DFT results

Within r2SCAN+rVV10, a surface Ru atom (bonded to 6 Al and 4 Ru, and to 2 C and Co of the adsorbate; 0.1 Å above the adsorbate-free surface's top heavy atom) beside reacted dicobalt hexacarbonyl tert-butylacetylene (split into C10H9Co2O4 (on Al and Ru), 2 × CO (on Ru) and H (on Ru)) on clean RuAl(110) surface (adsorbed at a surface density of 1.00 × 10¹⁴ per cm²) (remark: other products may be lower) is found to have a length of the Ru-Co bond to the adsorbed species of 2.59 Å.